crystal; system; functional; remark; result
the aqueous oxidation of the Si-H bond of Si(SiH3)(SnH3)(OH)-H (a cluster model of SiGeSn) by H2O2; 3 further explicit waters, etchant at 1 mol/L, one-step oxidation; PBE0-D3(BJ)/SMD//B3LYP-D4; this method missed its lab check; "Gibbs free energy of association of the separated reactants into the reactant complex at 25 °C 14.8 kJ mol⁻¹; Gibbs energy barrier at 25 °C measured from the free reactants (Si-H and O-O bond scission, Si-O and H-O bond formation, transfer of 3 H) 123.4 kJ mol⁻¹; free energy of the product complex with respect to the isolated reactants at 25 °C -418.4 kJ mol⁻¹"
OH⁻-induced Si–N bond breaking in water at the SiH-NH vertex of a Si4(NH)6 cage that represents silicon nitride and carries H at its remaining vertices; 3 further explicit waters, etchant at 1 mol/L, associative path; r2SCAN-D4/SMD//B3LYP-D4; this method missed its lab check; "Gibbs free energy of association of the separated reactants into the reactant complex at 25 °C 21.7 kJ mol⁻¹; Gibbs free energy of the first transition state (Si-O bond formation) relative to the separated reactants at 25 °C 42.3 kJ mol⁻¹; ΔG(INT) vs. separated reactants (adduct, 25 °C) 13.9 kJ mol⁻¹; G(TS2) − G(separated reactants) for Si–N bond breaking with H transfer at 25 °C 19.0 kJ mol⁻¹; free energy of the product complex with respect to the isolated reactants at 25 °C -106.5 kJ mol⁻¹"
aqueous cleavage of the Si-N bond of Si(NHSiH3)2(OH)-NHSiH3 (a cluster model of silicon nitride) by NH2OH (by its O); 3 further explicit waters, etchant at 1 mol/L, associative path; LC-ωPBE-D3(BJ)/SMD//B3LYP-D4; this method missed its lab check; "Gibbs free energy of association of the separated reactants into the reactant complex at 25 °C 17.3 kJ mol⁻¹; Gibbs free energy of the first transition state (Si-O bond formation) relative to the separated reactants at 25 °C 58.1 kJ mol⁻¹; G(first intermediate, adduct) − G(separated reactants) at 25 °C 52.5 kJ mol⁻¹; Gibbs free energy of the second transition state (H transfer) relative to the separated reactants at 25 °C 59.4 kJ mol⁻¹; free energy of intermediate 2 (an adduct) with respect to the isolated reactants at 25 °C 33.1 kJ mol⁻¹; G(INT3, adduct) − G(separated reactants) at 25 °C 31.5 kJ mol⁻¹"
the aqueous cleavage of the Si-O bond of Si(OH)F2-OSiH3 (a cluster model of SiO2) by H2SO4; 3 further explicit waters, etchant at 1 mol/L, its parts already together, associative path; ωB97M-V/SMD//B3LYP-D4; this method missed its lab check; "Gibbs free energy of association of the separated reactants into the reactant complex at 25 °C 17.9 kJ mol⁻¹; Gibbs free energy of the first transition state (Si-O bond formation) relative to the separated reactants at 25 °C 37.0 kJ mol⁻¹; G(first intermediate, adduct) − G(separated reactants) at 25 °C 34.8 kJ mol⁻¹; free energy of intermediate 2 (an adduct) with respect to the isolated reactants at 25 °C 65.1 kJ mol⁻¹; ΔG(TS3, Si–O cleavage) vs. separated reactants at 25 °C 69.5 kJ mol⁻¹; free energy of the product complex with respect to the isolated reactants at 25 °C 45.3 kJ mol⁻¹"
aqueous cleavage of the Si-O bond of Si(CH2SiH3)(OH)2-OSiH3 (a cluster model of a low-k film or a silane's monolayer) by HF with H3O⁺; 3 further explicit waters, etchant at 1 mol/L, its parts already together, associative path; ωB97M-V/C-PCM//B3LYP-D4; this method missed its lab check; "Gibbs free energy of association of the separated reactants into the reactant complex at 25 °C 13.7 kJ mol⁻¹; ΔG_TS1 vs. isolated reactants (Si–F bond making plus 3 H transfers, T = 25 °C) 66.5 kJ mol⁻¹; G(first intermediate, adduct) − G(separated reactants) at 25 °C 25.6 kJ mol⁻¹; free energy of intermediate 2 (an adduct) with respect to the isolated reactants at 25 °C 21.6 kJ mol⁻¹; ΔG(separated reactants → H-transfer TS3) at 25 °C 48.7 kJ mol⁻¹; G(INT3, adduct) − G(separated reactants) at 25 °C 33.9 kJ mol⁻¹"
aqueous oxidation of the Si-H bond of Si(SiH3)3-H (a cluster model of silicon) by H2O2 with F⁻; 3 further explicit waters, etchant at 1 mol/L, its parts already together, multistep oxidation; ωB97M-V/SMD//B3LYP-D4; this method missed its lab check; "Gibbs free energy of association of the separated reactants into the reactant complex at 25 °C 23.6 kJ mol⁻¹; Gibbs free energy of the first transition state (Si-F bond formation) relative to the separated reactants at 25 °C 70.2 kJ mol⁻¹; ΔG(INT) vs. separated reactants (adduct, 25 °C) 50.5 kJ mol⁻¹; G_rel of TS2 (H–O formation + Si–H scission + O–O scission + H transfer, 25 °C, zero at isolated reactants) 127.4 kJ mol⁻¹; free energy of the product complex with respect to the isolated reactants at 25 °C -380.1 kJ mol⁻¹"
OH⁻ attack on a GeH(GeH3)(SiH3)-SiH3 cluster representing SiGe with Ge–Si bond rupture in aqueous medium; 3 further explicit waters, etchant at 1 mol/L, direct path with no adduct; PBE0-D3(BJ)/SMD//B3LYP-D4; this method missed its lab check; "Gibbs free energy of association of the separated reactants into the reactant complex at 25 °C 30.9 kJ mol⁻¹; G(intermediate) − G(separated reactants) at 25 °C (bond broken, new group on the center) 118.6 kJ mol⁻¹; Gibbs free energy of the second transition state (H transfer) relative to the separated reactants at 25 °C 124.2 kJ mol⁻¹; free energy of the product complex with respect to the isolated reactants at 25 °C 47.5 kJ mol⁻¹"
oxidation of the Ge–H bond in the germanium cluster model GeH2(GeH3)-H by HO2⁻ in water; 3 further explicit waters, etchant at 1 mol/L, one-step oxidation; LC-ωPBE-D3(BJ)/SMD//B3LYP-D4; this method missed its lab check; "Gibbs free energy of association of the separated reactants into the reactant complex at 25 °C 17.0 kJ mol⁻¹; relative free energy of the TS (Ge-H and O-O cleavage with Ge-O and H-O formation, separated reactants = 0, 25 °C) 163.2 kJ mol⁻¹; free energy of the product complex with respect to the isolated reactants at 25 °C -335.9 kJ mol⁻¹"